First-principles data

- Ag4CuAl3 in P2/m, (110) surface, 7.4 Å film: HSEsol density of states within about 0.2 eV of the Fermi energy 0.285 states/eV per atom
- Ti2PdCu2 in No. 129, neutral titanium vacancy (VTi) (10-fold site), 40-atom cell, μi = μi(pure element): PBEsol (remark: doubtful) energy of formation 2.73 eV
- Hf2NiSi2 in No. 12, neutral nickel vacancy (VNi), 30-atom cell, μi = μi(pure element): PET-OMat-S (machine-learned potential) energy of formation 2.02 eV
- KTlO2 in R-3m, In substituting for Tl, 1 in 13: MACE-MPA-0 (machine-learned potential) ΔE_sub -2.15 eV
- ZrPd2Sb in No. 194, arsenic incorporated on the antimony sublattice (AsSb), sublattice concentration 1/8: vdW-DF3-opt2 ΔE_sub 0.21 eV
- VNiGa in No. 187, silicon incorporated on the gallium sublattice (Si_Ga), sublattice concentration 1/12: r2SCAN density of states within about 0.4 eV of the Fermi energy 0.937 states/eV per atom
- MgScZnIn in No. 216, (1 1 0) face, 12.0 Å thick: r²SCAN+SOC (remark: doubtful: it includes the strain energy of another functional's geometry) surface energy 0.92 J/m2
- HfTiB4 in No. 119, (1 0 0) face, 6.4 Å thick: r2SCAN workfunction 4.63 eV
- fcc zirconium: LDA density of states within about 0.2 eV of the Fermi energy 1.536 states/eV per atom, mean carrier speed at the Fermi energy 4.783 10⁵ m/s
- Cs2TaBr3ClI2 in No. 42: r²SCAN+SOC volume per atom 38.3 Å³/atom
- RbBr2Cl in No. 8, (0 1 0) face, 12.8 Å thick: mTASK IP 6.91 eV
- In5Al3As8 in No. 160, tin incorporated on the aluminum sublattice (SnAl) (site 1 of 3), sublattice concentration 1/9: PBEsol (remark: doubtful: it relaxed to a cell whose proportions differ from the given one's by over 8%) M_tot per cell 0.374 Bohr magnetons, maximum spin magnetic moment on a single atom 0.054 Bohr magnetons